Within DFT (r2SCAN), HfNbCu2 [Pccm, #49] is found to have an average volume per atom of 15.7 Å3/atom. InCrMo2O6 [R3, #146] was studied in r2SCAN+U, where its magnetic moment equals 0.30 μB/atom. The (001) surface of KV3Te3 [P-1] was studied in r2SCAN+rVV10, where its surface formation energy equals 0.27 J/m2. Within DFT (r2SCAN), Cu3AlO6 [P-3m1, #164] is found to have a magnetic moment of 0.00 μB/atom. Be4As2Te [P42/nmc] was studied in r2SCAN+rVV10, where its mass per unit volume equals 4.42 g/cc, its E_compound − E_competing phases equals 33 meV per atom and its E_coh per atom equals 3.69 eV per atom. Ag4WO5 [P4212, #90] was studied in DFT (r2SCAN), where its bulk modulus equals 69 GPa. Within DFT (r2SCAN), Mg4Mn3Ga3Ge2 [P-6m2, #187] is found to have a mass per unit volume of 4.87 g/cc, an E_coh per atom of 2.76 eV per atom and a DOS(EF) of 0.461 per eV per atom. Within DFT (r2SCAN), Mn5Al8 [I-43m] is found to have a mass per unit volume of 4.41 g/cc, an E_compound − E_competing phases of 11 meV per atom, an E_coh per atom of 3.73 eV per atom and a DOS(EF) of 0.35 per eV per atom. Within DFT (r2SCAN), Nb3V2Te4 [C2/m, #12] is found to have a ΔEf of -0.47 eV per atom. Within hybrid DFT (HSE06), Cu2O(SO4) [Fddd, #70] is found to have an average altermagnetic splitting ⟨ΔE⟩ from HSE06 of 0.079 eV. Within r2SCAN+rVV10, ZnGaSe2 [Cmc21, #36] (spin polarisation off) is found to have a mass per unit volume of 5.09 g/cc and an E_coh per atom of 3.25 eV per atom. Within r2SCAN+D4, the SbAs (0001) surface [R-3m, #166] is found to have a workfunction of 4.04 eV. Mg2CoWO6 [C2/m, #12] was studied in r2SCAN+U, where its mass per unit volume equals 5.64 g/cc and its E_compound − E_competing phases equals 152 meV per atom. Co2VO5 [C2/c, #15] was studied in r2SCAN+U, where its maximum local magnetic moment equals 2.90 μ_B and its saturation magnetisation μ_0M_s equals 0.00 T. Co5AlSi2 [Immm, #71] was studied in DFT (r2SCAN), where its mass per unit volume equals 7.27 g/cc, its E_coh per atom equals 4.92 eV per atom and its DOS(EF) equals 0.434 per eV per atom. Rh4SbTe3 [Cmcm, #63] was studied in DFT (r2SCAN), where its rigidity modulus equals 45 GPa and its Young's modulus equals 122 GPa. Within DFT (r2SCAN), Li4Pt9H27 [P-3m1, #164] is found to have a ΔEf of -0.20 eV per atom. KAl2SbO6 [Cmcm, #63] was studied in DFT (r2SCAN), where its magnetic moment equals 0.00 μB/atom. Within PBEsol+DMFT at 600 K with a fixed double counting, paramagnetic, KCo2N2 [I4/mcm, #140] (double counting: fixed, bands: pbesol, kelvin: 600) is found to have a DMFT-calculated electronic gap of the paramagnet of 0.0 eV, a DMFT mass enhancement of 1.72, a γ_DMFT per f.u. of 27.2 mJ/(mol K²), a largest persistent on-site moment along one axis in the paramagnetic DMFT solution of 0.42 μ_B and a maximum DMFT instantaneous local moment √⟨m_z²⟩ of 1.60 μ_B. Cu2VO3 [P1, #1] was studied in r2SCAN+U, where its magnetic moment equals 0.17 μB/atom. the Rb4KBaMg8Ga8(NO)F48·2H2O (010) surface [P1, #1] was studied in DFT (r2SCAN), where its surface formation energy equals 0.68 J/m2. the MgScZrN3 (01-11) surface [P3m1, #156] was studied in DFT (r2SCAN), where its surface formation energy equals 2.02 J/m2. stannite Cu2ZnSiTe4 [I-42m, #121] was studied in r2SCAN+rVV10, where its average volume per atom equals 26.2 Å3/atom. NiGaTe2 [P-6m2, #187] was studied in r2SCAN+rVV10, where its ΔEf equals -0.29 eV per atom. AuIrO4 [R-3m, #166] was studied in r2SCAN+rVV10, where its ΔEf equals -0.50 eV per atom. A (001) slab of MnSbO(BO3) [Pnma, #62] was studied in r2SCAN+U, where its surface formation energy equals 0.52 J/m2. Within DFT (r2SCAN), NbVCr2Al2 [P-3m1, #164] (remark: the magnetic order is undecided) is found to have a maximum local magnetic moment of 3.10 μ_B, a saturation magnetisation μ_0M_s of 0.13 T, an absolute spin polarisation at the Fermi level of 85 % and an energy of the lowest non-ferromagnetic order relative to the ferromagnetic state of -106.7 meV per magnetic atom. Within r2SCAN+DMFT at 600 K with a fixed double counting, Ti3CoN [Pm-3m, #221] (double counting: fixed, bands: r2scan, kelvin: 600) is found to have a magnetic-ion contribution to the states at the poorer edge of the DMFT gap (0 if there is no gap or a wide band sets it) of 0.00 %. Within r2SCAN+rVV10, MgSO2 [P-1, #2] is found to have an average volume per atom of 13.2 Å3/atom. CrN2 [P-6m2, #187] was studied in DFT (r2SCAN), where its mass per unit volume equals 5.69 g/cc and its E_coh per atom equals 4.68 eV per atom. Lu3InC [Pm-3m, #221] was studied in DFT-PBEsol, where its mass per unit volume equals 10.33 g/cc, its E_compound − E_competing phases equals -184 meV per atom and its DOS(EF) equals 0.08 per eV per atom. Within r2SCAN+rVV10, CBi [Fmmm, #69] is found to have a mass per unit volume of 7.48 g/cc, an E_compound − E_competing phases of 239 meV per atom, an E_coh per atom of 4.89 eV per atom and a DOS(EF) of 0.28 per eV per atom.